Calculated properties

r²SCAN run on Ga₅Al₃PAs₇ [P1] finished: lattice parameter along the a axis = 3.995 Å, length of lattice vector b = 8.916 Å, c-axis lattice parameter = 10.56 Å
r²SCAN run on VNi [P4/nmm], Ag substituting for Ni, 1 in 16 finished: lattice parameter along the a axis = 2.961 Å, c-axis lattice parameter = 5.479 Å, ⟨d⟩ from the doped site to its 14 NNs = 2.711 Å, per-atom volume change ΔV/V0 = 1.832 %
r²SCAN run on NiC₄N₆ [P4₂/mnm] finished: lattice parameter along the a axis = 6.658 Å, c-axis lattice parameter = 7.285 Å
r²SCAN run on delafossite AgAlO₂ [R3̄m], Br at the O position, site fraction 1/14 finished: lattice parameter along the a axis = 2.907 Å, c-axis lattice parameter = 19.46 Å, ⟨d⟩ from the doped site to its 4 NNs = 2.464 Å, per-atom volume change ΔV/V0 = 7.862 %
r²SCAN run on ordered Ba₀.₇₅Sr₀.₂₅Mg₂ [P3m1] finished: lattice parameter along the a axis = 6.614 Å, c-axis lattice parameter = 10.54 Å
r²SCAN run on CsCl-type RuAl, Sb at the Al position, with 25% antimony finished: lattice parameter along the a axis = 3.037 Å, ⟨d⟩ from the doped site to its 8 NNs = 2.630 Å, per-atom volume change ΔV/V0 = 5.599 %
r²SCAN run on MgZn₅S₅Se [R3m], As at the S position (site 4 of 5), site fraction 1/20 finished: lattice parameter along the a axis = 3.871 Å, c-axis lattice parameter = 57.52 Å, ⟨d⟩ from the doped site to its 4 NNs = 2.486 Å, per-atom volume change ΔV/V0 = 0.709 %
r²SCAN run on ordered Sc₄.₅Al₁.₅N [P3̄m1] finished: lattice parameter along the a axis = 6.249 Å, c-axis lattice parameter = 7.672 Å